1. β-Si3N4(0001) terminated with 6.0 NH2 and 6.0 NH groups per nm², reaction N-H* + AlH3(NMe3) → N-AlH2(NMe3)* + H2 (first ligand exchange), 1.50 nm² cell: transition-state theory on HSE06-D3(BJ)//r²SCAN+rVV10 with a CCSD(T) cluster correction (remark: r2SCAN+rVV10 missed its lab check on barriers) base-10 logarithm of the forward reaction rate constant (s⁻¹) from the adsorbed complex at 100 °C -2.4, base-10 logarithm of the forward reaction rate constant (s⁻¹) from the adsorbed complex at 200 °C 0.8, base-10 logarithm of the forward reaction rate constant (s⁻¹) from the adsorbed complex at 300 °C 2.9, base-10 logarithm of the forward reaction rate constant (s⁻¹) from the adsorbed complex at 400 °C 4.4
2. (101) face of α-cristobalite (SiO2) bearing 4.9 single silanols (≡Si–OH) per square nanometre, reaction La-O-H* + Sn(NMe2)4 → La-O-Sn(NMe2)3* + HNMe2 (next cycle's ligand exchange; following O-H* + LaCp3 → O-La(C5H5)2* + CpH and then O-La(C5H5)2* + H2O → O-La(C5H5)(OH)* + CpH and then O-La(C5H5)(OH)* + H2O → O-La(OH)2* + CpH; the grafted La is bonded to two O and two OH of the surface), 1.63 nm² cell: transition-state theory on rev-vdW-DF2//r²SCAN+rVV10 (remark: r2SCAN+rVV10 missed its lab check on barriers; the products lie above the transition state; the reference surface relaxed to a lower form; the starting fragment isn't quite the equation's) base-10 logarithm of the forward reaction rate constant (s⁻¹) from the adsorbed complex at 100 °C 11.4, base-10 logarithm of the forward reaction rate constant (s⁻¹) from the adsorbed complex at 200 °C 11.4, base-10 logarithm of the forward reaction rate constant (s⁻¹) from the adsorbed complex at 300 °C 11.5, base-10 logarithm of the forward reaction rate constant (s⁻¹) from the adsorbed complex at 400 °C 11.5